First-principles data

We ran r2SCAN on zircon-type YAsO4 (space group I41/amd) and found that its zz component of the Y electric-field-gradient tensor in its principal axis system is 0.013 ×10²¹ V/m², its asymmetry parameter of the electric field gradient at Y is 0.00, its zz component of the As electric-field-gradient tensor in its principal axis system is -3.61 ×10²¹ V/m², its asymmetry parameter of the electric field gradient at As is 0.00, its absolute value of eQV_zz/h at the arsenic nucleus is 27.2 MHz and its highest ν_NQR(As) is 13.6 MHz.

When Rh6SrGeAs3 (space group P-6m2) is calculated with r2SCAN, the volume-normalised absorption cross-section of a small spherical particle in water over 400–700 nm is 13 μm²/μm³ and the volume-normalised absorption cross-section of a small spherical particle in water over 700–1350 nm is 4.6 μm²/μm³.

We ran r2SCAN on δ-Ni3Sb and found that its absorptive part of the interband relative permittivity at 3 eV is 8.5 and its absorptive part of the interband relative permittivity at 5 eV is 8.4.

When C13H18N2O (space group P21) is calculated with r2SCAN+rVV10, the zz component of the O electric-field-gradient tensor in its principal axis system is -14.6 ×10²¹ V/m², the asymmetry parameter of the electric field gradient at O is 0.41, the absolute value of eQV_zz/h at the oxygen nucleus is 9.02 MHz and the highest ν_NQR(O) is 2.62 MHz.

We ran r2SCAN on RhAgIO6 (space group P-31c) and found that its bulk resistivity times mean free path along the axis where the product is largest is 102 ×10⁻¹⁶ Ω m² and its current spin polarization is -96 %.

When CaIr4Ge6 (space group I-42m) is calculated with r2SCAN, the absorptive part of the interband relative permittivity at 0.5 eV is 29, the absorptive part of the interband relative permittivity at 0.75 eV is 9.8, the absorptive part of the interband relative permittivity at 1 eV is 5.6, the absorptive part of the interband relative permittivity at 1.25 eV is 8.7, the absorptive part of the interband relative permittivity at 1.5 eV is 6.8 and the absorptive part of the interband relative permittivity at 2 eV is 9.2.

We ran r2SCAN on the 193Ir Mössbauer effect in Zn2Ir2La (space group P4/mmm) and found that its iridium isomer shift referenced to metallic iridium is 1.31 mm/s.

We ran r2SCAN on ordered HfRhCuIn0.5Al0.5 (space group P-4m2) and found that its occupation n_5s per In atom is 1.1, its band center ε_5s − E_F of occupied In states is -6.73 eV, its occupation n_5p per In atom is 2.6, its band center ε_5p − E_F of occupied In states is -3.28 eV, its occupation n_3p per Al atom is 2.5 and its band center ε_3p − E_F of occupied Al states is -3.32 eV.

We ran r2SCAN on Au4Rb7H (space group C2/m) and found that its average net Bader charge per Rb atom is 0.70 e, its average net Bader charge per Au atom is -1.04 e and its average net Bader charge per H atom is -0.76 e.

When Cu5Pd7Y (space group Imm2) is calculated with r2SCAN, the real permittivity ε′ at 633 nm is -3.9 and the ε″(633 nm) is 20.

When LiP7 (space group I41/acd) is calculated with r2SCAN, the ratio of bulk modulus to shear modulus is 1.56, the longitudinal sound velocity is 4.33 km/s, the transverse sound velocity is 2.55 km/s, the average sound velocity is 2.82 km/s, the θ_D is 303 K and the minimum lattice thermal conductivity is 0.68 W/mK.

When Al2Mo5V (space group P-4m2) is calculated with r2SCAN, the average net Bader charge per V atom is 0.70 e, the average net Bader charge per Mo atom is -0.52 e and the average net Bader charge per Al atom is 0.96 e.